AsBeGeP in I212121, No. 24 by DFT (r2SCAN) => electron mass parallel to the b-axis 0.32 m_e, electron effective mass m_e* along the a direction 0.34 m_e, electron effective mass along c 0.76 m_e
BaNaO4Pa in Imma, No. 74 by DFT (r2SCAN) => electron mass parallel to the b-axis 3.1 m_e, electron effective mass m_e* along the a direction 3.4 m_e, electron effective mass along c 6.3 m_e
Ru(CO)3(BF4)2·3H2O in R-3, No. 148 by r²SCAN+rVV10 => in-plane electron effective mass m*_ab 8.8 m_e, electron effective mass along c 10 m_e
Ag2GeIn2O6 in C2/m, No. 12 by DFT (r2SCAN) => electron mass 4° off the [101] direction 0.35 m_e, electron mass parallel to the b-axis 0.39 m_e, electron mass 4° off the [10−1] direction 0.46 m_e
Be2Cr in P63/mmc, No. 194 by DFT (r2SCAN) => in-plane electron effective mass m*_ab 1.2 m_e, electron effective mass along c 3.0 m_e
BaCaGeO4 in P21/m by DFT (r2SCAN) => electron mass parallel to the b-axis 0.43 m_e, electron mass 7° off the [101] direction 0.50 m_e, electron mass 20° off the [10−1] direction 0.52 m_e
LuOPZn in R-3m, No. 166 by DFT (r2SCAN) => in-plane electron effective mass m*_ab 0.47 m_e, electron effective mass along c 0.25 m_e
C15H18N4O3 in P21, No. 4 by r²SCAN+rVV10 => electron mass parallel to the b-axis 30 m_e, effective mass of electrons in the [101] direction 36 m_e
C18H10N4O4Zn in P-1, No. 2 by r²SCAN+rVV10 => electron effective mass m_e* along the a direction 1.8 m_e
Cu2O5Sr3 in Immm, No. 71 by DFT (r2SCAN) => electron mass parallel to the b-axis 2.1 m_e, electron effective mass along c 10 m_e, electron effective mass m_e* along the a direction 27 m_e
CaClO4Re in C2/m, No. 12 by DFT (r2SCAN) => electron mass parallel to the b-axis 3.9 m_e, electron effective mass perpendicular to the bc plane 6.1 m_e, electron effective mass along c 10 m_e
F5NiZn in C2/c, No. 15 by r²SCAN+U => electron mass parallel to the b-axis 1.5 m_e, effective mass of electrons in the [101] direction 1.7 m_e, electron mass 7° off the [10−1] direction 21 m_e